Calculated properties

CoCu11 (C2/m) by r2SCAN => cell volume per atom 11.5 Å^3/atom
ZnPd₂Ni₄Re (P4̄m2) by LAK => average DOS within approximately ±0.2 eV of the Fermi level 0.737 states/eV per atom
In₂SSeTe (Pm) by r2SCAN+D3(BJ) => density 5.413 g/cm^3, mean nearest-neighbor separation 2.605 Å, cell parameter a 7.060 Å, b-axis length 4.118 Å, unit-cell edge length c 10.22 Å, angle between the a and c axes of the conventional cell 104.8 degrees
ordered Cd₀.₂Hg₀.₄Zn₀.₄S (C222₁) by HSE06 => calculated direct band gap 1.501 eV